{"compound": "CaBa3Ge2", "space_group": "Ibam, orthorhombic", "method": "r²SCAN", "m_e* along a [m₀]": 0.15, "effective electron mass in the c direction [m₀]": 0.15, "electron effective mass along [010] [m₀]": 1.1}
{"compound": "Sr2Ca6Ni", "space_group": "Fm-3m", "method": "r²SCAN", "bare intraband plasma frequency ħω_p [eV]": 3.05, "energy of the lowest-lying plasmon [eV]": 4.48, "width of the transparency window above the plasmon [eV]": 0.00, "plasmonic figure of merit −ε′/ε″ at 633 nm": 1.2, "solar absorptance of an opaque sample [%]": 32, "light transmittance τ_v of a 10 nm layer [%]": 54}
{"compound": "NiRhAu2", "space_group": "P4mm", "method": "r²SCAN", "logarithmic derivative of the magnetic moment with respect to volume": 1.00, "K [GPa]": 176}
{"compound": "La3YP4", "space_group": "Cmmm", "method": "r2SCAN+rVV10", "La 5d contribution to N(E_F) in states per eV per La atom": 0.018, "La 4f contribution to N(E_F) in states per eV per La atom": 0.010, "Y 4d contribution to N(E_F) in states per eV per Y atom": 0.015, "P 3p contribution to N(E_F) in states per eV per P atom": 0.041}